First-principles data

rock-salt lead sulfide, point defect La_Pb
functional: DD-RSH-CAM
d_NN(La–S) at q = +1: 2.89 Å
off-center distance of the La dopant, charge state +1: 0.01 Å